[hybrid DFT (HSE06)] rhombohedral MoWO3 (R3c, rhombohedral) (remark: doubtful: it includes the strain energy of another functional's geometry): energy of mixing from Mo2O3 and W2O3 in the R-3c structure = -14.85 meV/atom